Hf4Bi5Sb3 (Fmm2); r2SCAN+SOC (remark: doubtful); density of states within about 0.4 eV of the Fermi level 0.339 states/eV per atom
(11-20) CaHfN2 surface (R-3m), t_film = 11.4 Å; WC; ionization energy 2.71 eV
(001) Sc2TiMnSi2 surface (P-4m2), t_film = 7.0 Å; MS0 (remark: doubtful); computed band gap 0.00 eV
(11-20) In4P3As surface (R3m), t_film = 8.4 Å; DFT-HSE06; ionization energy 5.56 eV